First-principles data

PBE+D3(BJ) run on Bi2MnTe4, isolated sheet, bilayer, 0° twist, Te over deeper-lying Te finished: computed VBM–CBM gap = 0.5 eV